Computed values

PBEsol ΔSCF on r²SCAN+rVV10 geometries gives an N atom (in C9H24N3Ti; bonded to 2 C and Ti, and to Ti of the surface) of reacted Ti(NEtMe)4 (split into C9H24N3Ti (on Si and Ti) and C3H8N (on Ti)) on bare, unpassivated (001) surface of the C54 polymorph of TiSi2 (coverage 0.64 × 10¹⁴ cm⁻²) (remark: its lab check passed, but had no case like this; the thin slab distorts; the surface is metastable, as it has a lower form; other products may be lower) a N 1s core-level binding energy relative to EF (calibrated against one experimental peak) of 398.45 eV. PBEsol ΔSCF on r²SCAN+rVV10 geometries predicts that an N atom (in C12H29N3Ta; bonded to 2 C and Ta) of the adsorbed product of the step Ta(NtBu)(NEt2)3 → Ta(NtBu)(NEt2)2* + NEt2* on bare, unpassivated (100) TiN (coverage 0.86 × 10¹⁴ cm⁻²) (remark: its lab check passed, but had no case like this; the product may have lower forms; the hole is probably overscreened in this small cell) has a N 1s core-level binding energy relative to EF (calibrated against one experimental peak) of 399.23 eV and a ΔEB(N 1s) relative to the substrate line of 1.79 eV. PBEsol ΔSCF on r²SCAN+rVV10 geometries predicts that an N atom (bonded to H and 2 C, and to Si of the surface; donating an H bond to N) of intact adsorbed HNMe2 on amorphous Si3N4 with 4.3 F and 4.3 NH per nm² (coverage 0.86 per nm²) (remark: its lab check passed, but had no case like this; one small patch, and a learned potential made the glass; the surface is metastable, as it has a lower form) has a N 1s core-level binding energy (CLBE, from the surface's pre-adsorption vacuum level, aligned to one measured peak) of 405.70 eV and a ΔEB(N 1s) relative to the substrate line of 2.76 eV. PBEsol ΔSCF on r²SCAN+rVV10 geometries gives an N atom (bonded to 5 Ta of the surface) of reacted NF3 (split into N (on Ta) and 3 × F (on Ta)) on bare Ta(110) (coverage 0.81 per nm²) (remark: its lab check passed, but had no case like this; other products may be lower) a N 1s core-level binding energy relative to EF (calibrated against one experimental peak) of 397.59 eV. HSE06 ΔSCF on r²SCAN+rVV10 geometries predicts that an N atom (in C8H26N4Sn; bonded to 2 C and Sn; accepting an H bond from O) of reacted Sn(NMe2)4 (turned into C8H26N4Sn (with H2 from the slab, on Ge)) on Si0.5Ge0.5(100) with OH and H coadsorbed at the Si and Ge sites, respectively, of every dimer, on alternate sides of the row (coverage 0.82 × 10¹⁴ cm⁻²) (remark: its lab check passed, but had no case like this; one random arrangement of the alloy; other products may be lower) has a N 1s core-level binding energy (CLBE, from the surface's pre-adsorption vacuum level, aligned to one measured peak) of 402.98 eV. PBEsol ΔSCF on r²SCAN+rVV10 geometries gives an N atom (in C12H29N3Ta; bonded to C and Ta, and to Si of the surface) of reacted Ta(NtBu)(NEt2)3 (split into C12H29N3Ta (on Si) and C4H10N (on Si)) on p(2×2) asymmetric-dimer reconstruction of clean Si(100) (coverage 0.42 × 10¹⁴ cm⁻²) (remark: its lab check passed, but had no case like this; other products may be lower) a N 1s core-level binding energy (CLBE, from the surface's pre-adsorption vacuum level, aligned to one measured peak) of 403.11 eV. HSE06 ΔSCF on r²SCAN+rVV10 geometries predicts that an N atom (bonded to H and 2 C, and to Hf of the surface) of intact adsorbed HNEtMe on amorphous HfO2 with 6.7 OH groups/nm² (coverage 0.84 × 10¹⁴ cm⁻²) (remark: its lab check passed, but had no case like this; one small patch, and a learned potential made the glass) has a N 1s core-level binding energy (CLBE, from the surface's pre-adsorption vacuum level, aligned to one measured peak) of 404.59 eV. r²SCAN ΔSCF on r²SCAN+rVV10 geometries predicts that an N atom (in CH3N; bonded to C, and to 3 Co of the surface) of the adsorbed product of the step NMe2* → NMe* + CH3* (earlier: NMe2 is adsorbed alone) on bare Co(0001) (coverage 1.19 per nm²) (remark: its lab check passed, but had no case like this; the product may have lower forms) has a N 1s core-level binding energy relative to EF (calibrated against one experimental peak) of 396.90 eV. HSE06 ΔSCF on r²SCAN+rVV10 geometries gives an N atom (in C8H19HfN2O2; bonded to 2 C and Hf; one of 2 alike) of the adsorbed product of the step O-Hf(NEtMe)3* + AcOH → O-Hf(NEtMe)2(OAc)* + HNEtMe (earlier: Hf(NEtMe)4 binds at O-H and loses NEtMe as HNEtMe) on α-cristobalite SiO2(101) with 4.9 single silanols per nm² (coverage 0.61 per nm²) (remark: its lab check passed, but had no case like this; the product may have lower forms) a N 1s core-level binding energy (CLBE, from the surface's pre-adsorption vacuum level, aligned to one measured peak) of 402.74 eV. PBEsol ΔSCF on r²SCAN+rVV10 geometries gives an N atom (in C6H18N3Ti; bonded to 2 C and Ti) of the adsorbed product of the step O-H* + Ti(NMe2)4 → O-Ti(NMe2)3* + HNMe2 on hydroxylated bixbyite Y2O3(111), with 3.1 bridging OH per nm² (coverage 0.52 per nm²) (remark: its lab check passed, but had no case like this; the product may have lower forms) a N 1s core-level binding energy (CLBE, from the surface's pre-adsorption vacuum level, aligned to one measured peak) of 402.52 eV. PBEsol ΔSCF on r²SCAN+rVV10 geometries gives a surface N atom (bonded to H and 3 Ga; level with the adsorbate-free surface's top heavy atom) beside reacted H2O (split into OH (on Ga) and H (on N)) on bare GaN(10-10) (coverage 1.01 per nm²) (remark: its lab check passed, but had no case like this; other products may be lower) a N 1s core-level binding energy (CLBE, from the surface's pre-adsorption vacuum level, aligned to one measured peak) of 402.90 eV and a ΔEB(N 1s) relative to the substrate line of 0.82 eV. PBEsol ΔSCF on r²SCAN+rVV10 geometries gives an N atom (bonded to 2 C and Si, and to In of the surface) of intact adsorbed SiMe3(NMe2) on bare In0.5Ga0.5As(110) (coverage 0.69 per nm²) (remark: its lab check passed, but had no case like this; the alloy is an ordered stand-in) a N 1s core-level binding energy (CLBE, from the surface's pre-adsorption vacuum level, aligned to one measured peak) of 404.20 eV. PBEsol ΔSCF on r²SCAN+rVV10 geometries gives an N atom (bonded to 2 C and Zr, and to Si of the surface; one of 2 alike) of intact adsorbed ZrCp(NMe2)3 on pristine (010) facet of Pnma NiSi (smallest lattice constant b) (coverage 0.44 × 10¹⁴ cm⁻²) (remark: its lab check passed, but had no case like this; the thin slab distorts; the surface is metastable, as it has a lower form; partly dissociated, with a bond stretched by over 18%) a N 1s core-level binding energy relative to EF (calibrated against one experimental peak) of 399.08 eV. r²SCAN ΔSCF on r²SCAN+rVV10 geometries gives an N atom (bonded to 2 C and Zr, and to Cu of the surface; one of 3 alike) of intact adsorbed ZrCp(NMe2)3 on uncovered (111) face of copper (coverage 0.67 × 10¹⁴ cm⁻²) (remark: its lab check passed, but had no case like this) a N 1s core-level binding energy relative to EF (calibrated against one experimental peak) of 398.44 eV. r²SCAN ΔSCF on HSE06 geometries gives an added N atom (bonded to 2 In at 2.04 to 2.08 Å and 2 Hf at 2.06 to 2.18 Å; 0.1 Å into the amorphous In2O3 from the interface) at an O vacancy with 2 N in place of 2 O beside it (charge +6; 0.7 Å into the amorphous In2O3 from the interface) in a stack of amorphous HfO2 on amorphous In2O3 (remark: atoms' shifts narrowly missed their lab check; one small model of the interface; includes a wider rearrangement of the stack; an unsure alignment; atoms move off their sites; the defect has rebonded away from its first site) a N 1s core level to amorphous In2O3 VBM energy separation (calibrated to one measured peak) of 394.38 eV. HSE06 ΔSCF on r²SCAN+rVV10 geometries gives a surface N atom (bonded to 3 Al, and to C of the adsorbate; 0.1 Å above the adsorbate-free surface's top heavy atom) beside reacted Sn(NMe2)4 (split into C4H12N2Sn (on Al and N), C2H6N (on Al and N) and C2H6N (on Al)) on bare, unpassivated (10-10) AlN (coverage 0.59 × 10¹⁴ cm⁻²) (remark: its lab check passed, but had no case like this; other products may be lower) a N 1s core-level binding energy (CLBE, from the surface's pre-adsorption vacuum level, aligned to one measured peak) of 403.05 eV and a ΔEB(N 1s) relative to the substrate line of 1.93 eV. PBEsol ΔSCF on r²SCAN+rVV10 geometries gives an N atom (bonded to 2 C and W, and to Ir of the surface; one of 2 alike) of intact adsorbed W(NtBu)2(NMe2)2 on uncovered (111) face of iridium (coverage 0.63 × 10¹⁴ cm⁻²) (remark: its lab check passed, but had no case like this) a N 1s core-level binding energy relative to EF (calibrated against one experimental peak) of 398.54 eV.